Calculated properties

adsorbate-free Mo(110), one impact of a neutral 25 eV Cl atom, incident along the normal, aimed at a point 0.1 Å from the highest Mo atom, on a line that passes 0.10 Å from Mo at the top and 1.47 Å from Mo 2.1 Å below the top, slab at 0 K by r2SCAN molecular dynamics (remark: one trajectory, not a mean) → maximum depth d_max of Cl below the topmost host atom (negative above it) -1.34 Å, minimum projectile–Mo separation during the impact 1.42 Å, energy of the most energetic Mo recoil in the target 18.45 eV